Calculated properties

Cp2Ru + O3 thermal ALD of Ru on an Ru(10-15) substrate, doses: 10 Pa for 2 s then 100 Pa for 10 s, with 5 s purges
functional: a mean-field microkinetic model on RPBE//rev-vdW-DF2 (worse than guessing on published processes)
remark: this model missed its lab check; every site acts as a step edge in the model; the precursor already loosens a ligand as it lands; the model has no sink for the precursor's carbon, so any that stays limits growth; saturation is unsure, as dense layers rebuild the surface; no growth of Ru, with solid RuO2 favoured; that may be false, as this functional puts deposition too far uphill
net Ru deposition per ALD cycle at 100 °C: 0.00 atoms/nm²